DFT results

SnO(SeO4) (space group C2/c, no. 15) / r2SCAN+rVV10 / compression modulus: 62 GPa
double perovskite Sr2CaWO6 (space group P21/c, no. 14) / r2SCAN meta-GGA / compression modulus: 128 GPa
Zr2CoSb2 (space group F-43m, no. 216) / r2SCAN meta-GGA / compression modulus: 114 GPa
YbHgSn2P2 (space group P-3m1) / r2SCAN+rVV10 / compression modulus: 39 GPa
CsTi3O6 (space group C2/m, no. 12) / r2SCAN meta-GGA / compression modulus: 77 GPa
BaLaYSnOS (space group P4/nmm, no. 129) / r2SCAN+rVV10 / compression modulus: 62 GPa
Ba11BiCu6W6O36 (space group P1) / r2SCAN+U / compression modulus: 120 GPa
NaHf3TaC3S2 (space group R3m, no. 160) / r2SCAN meta-GGA / compression modulus: 149 GPa